| Formula | Symmetry | Case | Theory | Remark | Result |
|---|---|---|---|---|---|
| OH-terminated α-Al2O3(0001) with 15.3 bridging OH nm⁻² | - | band of the symmetric Si-C stretch of CH3 bonded to Si (one mode per cell) at the reacting site after the step O-H* + O-SiMe2(NMe2)* → (O)2SiMe2* + HNMe2 (earlier: SiMe2(NMe2)2 binds at O-H and loses NMe2 as HNMe2), lateral cell size 1.4 nm² | rev-vdW-DF2 | such values missed their lab check in r2SCAN+rVV10; the product may have lower forms | harmonic wavenumber 688 cm-1 |
| amorphous phase of InGaZnO4 (3 K/ps quench) | - | O atom (bonded to 1 In, 1 Ga and 1 Zn; to 2 In and 1 Ga without the defect; 1.65 Å from the defect) at an O vacancy (charge +2; the missing O was bonded to 2 In and 2 Zn; nearest metals Zn at 2.1 Å, In at 2.2 Å, In at 2.3 Å, Zn at 2.5 Å and Ga at 2.7 Å) | LAK on r²SCAN geometries | such values missed their lab check; a learned potential made the glass; includes a lasting rearrangement of the glass | quadrupole coupling C_Q of ¹⁷O 5.37 MHz |
| gas-phase abstraction Cu(hfac)(cod) + H → Cu(cyclo[CH2CH2CHCHCH2CHCHCH])(hfac) + H2 | - | cod: 1,5-cyclooctadiene, hfac: hexafluoroacetylacetonate | ωB97X-D3(BJ) | - | reaction entropy at 298 K and 1 bar 24.9 J/(mol K); zero-point contribution to the reaction enthalpy -9.9 kJ/mol |
| low quartz (silica) | - | pair made of the O self-interstitial and P on the Si site, spin magnetic moments of 1 and 0 μB in charge states 0 and -1, respectively, metastable in charge state -1 | HISS | this method missed its lab check | transition level above valence band (0/-1) 4.44 eV; transition level below conduction band (0/-1) 4.54 eV |
| hydroxylated wurtzite ZnO(10-10) slab with surface densities of 3.0 terminal OH, 3.0 bridging OH and 3.0 H2O per nm² | - | O atom (in ClMoO2; bonded to Mo; one of 2 alike) of reacted MoO2Cl2 (split into ClHMoO3 (with OH from the slab, with no bond to the surface) and Cl (on Zn)), adsorbate coverage of 0.75 per nm² | r²SCAN ΔSCF on r²SCAN+rVV10 geometries | its lab check passed, but had no case like this; other products may be lower | initial-state part of the O 1s shift (relative to the substrate's own line) 0.81 eV |
| TiN(100) (clean surface) | - | O atom (in OH; bonded to H, and to Ti of the surface) of the adsorbed product of the step H2O → OH* + H* (H2O dissociates at a bond to H), adsorbate coverage of 0.86 per nm² | r²SCAN ΔSCF on r²SCAN+rVV10 geometries | its lab check passed, but had no case like this; the product may have lower forms | core-level O 1s binding energy (from the Fermi level, calibrated to one measured line) 530.71 eV |
| oxygen-modified germanium (100) (starting surface: clean, p(2×2) asymmetric dimers, amount added: 0.8 atoms/nm²) | - | recoil ejection of GeO from the surface, kick along the outward normal to the group GeO as a whole with ligands that it shared with its neighbours, which has 2 Ge-Ge and 1 O-Ge bonds to the surface and whose Ge lies 0.07 Å below the highest atom, 1.28 nm² cell at 0 K | r²SCAN+rVV10 on r²SCAN geometries | the same calculation in r2SCAN missed its lab check on differences between elements' cohesive energies | frozen-atom removal energy (to take neutral GeO far away with every atom frozen) 4.63 eV |
| a-HfO2 (6.7 OH/nm²) | - | C atom (in C9H17N2Zr; bonded to 3 H and N; C-N 1.47 Å) of the adsorbed product of the step O-H* + ZrCp(NMe2)3 → O-Zr(C5H5)(NMe2)2* + HNMe2, adsorbate coverage of 0.84 per nm² | PBEsol ΔSCF on r²SCAN+rVV10 geometries | its lab check passed, but had no case like this; one small patch, and a learned potential made the glass; the product may have lower forms | core-level C 1s binding energy (from the vacuum level of the adsorbate-free surface, calibrated to one measured line) 289.98 eV |
| Sn-doped Σ5 (001) twist grain boundary of fcc Ir | - | Ir-site substitution, solute areal density 1.35 nm⁻² | DFT (r2SCAN) | - | shortest Sn-Ir distance 2.80 Å; Bader charge of the Sn solute 1.11 e; expansion normal to the boundary, relative to the clean one 0.05 Å |
| amorphous Y2Si2O7 | - | one H2O molecule, at one cell's bottleneck, in a ring of 3 Y, 3 Si and 6 O atoms, centred 1.67 Å from the nearest atom of the undisturbed glass, closest contact H to O 1.72 Å, at the transition state | r²SCAN+rVV10 | a learned potential made the glass; for the intact gas, which may also react with the glass; a lower path may be missing | harmonic wavenumber of the guest with the glass held still (7th highest mode) 450 cm-1; harmonic wavenumber of the guest with the glass held still (8th highest mode) 350 cm-1 |
| Y-substituted polar orthorhombic ZrO2 with Y on 12.5% of cation sites and 3.12% of the O sites vacant to compensate it | - | Zr28Y4O62 SQS supercell, one configuration, matched to the polar phase's (001) plane at +2% biaxial strain, own lowest-energy orientation | r²SCAN+rVV10 | - | effective coordination number of Y 6.8; mean bond length of Y 2.311 Å; effective coordination number of Zr 6.4; mean bond length of Zr 2.144 Å; effective coordination number of O 3.3; mean bond length of O 2.156 Å |
| reaction 6/13 ZrAl3(s) + Al(CH3)2Cl(g) → 0.5128 Al4C3(s) + 1/3 AlCl3(s) + 6/13 ZrC(s) + 3 H2(g) | - | - | rev-vdW-DF2 | this method missed its lab check, putting depositions too far uphill | electronic reaction energy -0.19 eV; reaction free energy with each gas at 1 bar (200 °C) -1.27 eV; reaction free energy with each gas at 1 bar (300 °C) -1.38 eV; reaction free energy with each gas at 1 bar (400 °C) -1.51 eV |
| amorphous Ga-Zn oxide (Ga:Zn = 2:1) | - | O atom (neighbours Ga at 1.82 Å (which has 5 O), Ga at 1.82 Å (4 O), Zn at 1.98 Å (4 O); 2.67 Å from the defect) at interstitial H (charge -1; as H on metal; nearest metals Ga at 1.5 Å, Zn at 2.4 Å, Ga at 2.5 Å, Ga at 2.9 Å and Ga at 3.3 Å) | LAK on r²SCAN geometries | such values missed their lab check; a learned potential made the glass; usually not the lowest form at this charge | quadrupole coupling C_Q of ¹⁷O 5.01 MHz; field-gradient asymmetry η 0.89 |
| tantalum nitride | P-62m | vacancy-mediated migration of Pt, substitutional on the Ta site, paired with a Ta vacancy, chemical potentials limited by the elemental phases or spontaneous vacancy formation, competing compounds neglected | PBEsol on r²SCAN geometries | the same calculation in r2SCAN missed its lab check; may not be converged with the cell's size; diffusion in real samples may be far faster | activation energy of diffusion with equilibrium vacancies (Ta-rich) 6.63 eV; activation energy of diffusion with equilibrium vacancies (N-rich) 3.94 eV |
| non-crystalline Ga-Zn oxide of metal composition Ga:Zn = 1:2 | - | Zn atom (bonded to 4 O; 3.59 Å from the defect) at an O vacancy holding one H (charge -1; as H on metal; the missing O was bonded to 1 Ga and 3 Zn; nearest metals Zn at 1.8 Å, Zn at 1.9 Å, Zn at 1.9 Å, Ga at 2.3 Å and Zn at 3.2 Å) | DFT (r2SCAN) | such values missed their lab check; a learned potential made the glass; metals trap two of the electrons, and in HSE06 such forms are almost never as stable as charge +1; the sign means little, as η is near 1 | quadrupole coupling C_Q of ⁶⁷Zn -34.8 MHz; field-gradient asymmetry η 1 |
| aqueous conversion of [Ti(C2H4NO2)(OH)(H2O)3]²⁺ (distorted octahedral, singlet, ligand bound by 1 O on N and 1 carbonyl O, protonated at amide N) to [Ti(C2H4NO2)(OH)(H2O)4]²⁺ (pentagonal bipyramidal, singlet, ligand bound by 1 O on N and 1 carbonyl O, protonated at amide N) | - | balanced by liquid water; ligand, in any protonation state: acetohydroxamate | PBE0-D3(BJ)/SMD//B3LYP-D4 with no outer waters | not checked against measurements | standard Gibbs energy change at 25 °C 11.7 kJ/mol |